First-principles data

Formula; Case; Method; Remark; Difference in gas-referenced transition-state energy between the covered and clean surfaces (covered − clean) [eV]
N2H4* → 2 NH2* step on Mo(110) bearing an adlayer of 1.1 C6H6/nm²; lateral cell area: 1.75 nm²; rev-vdW-DF2; "this method missed its lab check on clean surfaces' barriers; the clean surface's cell may differ in width"; 0.34
Ir(CH2CHCH2)3* → Ir(CH2CHCH2)2(CH2CCH2)* + H* on Ir(111) precovered with 5.6 NH/nm²; lateral cell area: 1.61 nm²; optB88-vdW//rev-vdW-DF2; "the same calculation in rev-vdW-DF2 missed its lab check on clean surfaces' barriers; the layer has a lower arrangement that the search missed; the search may have missed a lower arrangement of the layer; it binds differently on the clean surface"; 1.08
reaction Rh(C2H4)2(acac)* → Rh(CH3C(O)CHC(CH2)O)(C2H4)2* + H* on Rh(111) precovered with 10.2 Si per nm²; 1.57 nm² cell, acac: acetylacetonate; r2SCAN+rVV10//rev-vdW-DF2; "the same calculation in rev-vdW-DF2 missed its lab check on clean surfaces' barriers; the surface itself rearranges; the slab's lower magnetic state isn't used; the clean surface's value is doubtful; it binds differently on the clean surface"; -0.44
reaction chd* → cyclo[CH2CHCHCHCHCH]* + H* on Ru(0001) precovered with 2.5 acac per nm²; 1.59 nm² cell, acac: acetylacetonate, chd: 1,3-cyclohexadiene; RPBE//rev-vdW-DF2; the clean surface's cell may differ in width; 1.29